compound, symmetry, system, theory, remark, result
beta-Si3N4, -, "substitutional Sb on the Si site (Sb_Si), charge 0, spin 1/2, about Cs symmetry, nucleus: Si with 4 N at 1.70 to 1.73 Å, 3.23 Å from the atom with the most spin", DD-PBE0 on HSE06 geometries, this charge is never the stable one, net unpaired spin inside the atomic Voronoi polyhedron 0.006 electrons
monoclinic HfO2, -, "O vacancy neighboring substitutional Al on the Hf site (V_O–Al_Hf), charge +2, spin 1/2, on the O site with 3 Hf at a mean 2.08 Å, about C1 symmetry, nucleus: Hf with 7 O at 2.03 to 2.26 Å, 4.32 Å from the atom with the most spin", PBEsol on HSE06 geometries, -, net unpaired spin inside the atomic Voronoi polyhedron 0.004 electrons
4H-SiC, -, "Si vacancy neighboring substitutional P on the Si site (V_Si–P_Si), 4H polytype, charge 0, spin 3/2, on the hexagonal site of Si and the quasi-cubic site of Si, about Cs symmetry, nucleus: Si with 4 C at 1.83 to 1.91 Å, 1.83 Å from the atom with the most spin", DFT-HSE06, -, net unpaired spin inside the atomic Voronoi polyhedron 0.010 electrons; net s-electron spin within the atom's projector augmented-wave sphere -0.003 electrons; site-projected net spin of p character (PAW sphere) -0.007 electrons; d-projected spin magnetization within the atom's PAW sphere 0.011 electrons
diamond cubic Si, "Fd-3m, cubic", "C interstitial neighboring a substitutional Ge impurity (C_i–Ge_Si), charge -1, spin 1/2, about Cs symmetry, nucleus: Si with 1 C at 1.76 Å and 2 Si at 2.28 Å, with the most spin", DD-PBE0 on HSE06 geometries, -, net unpaired spin inside the atomic Voronoi polyhedron 0.345 electrons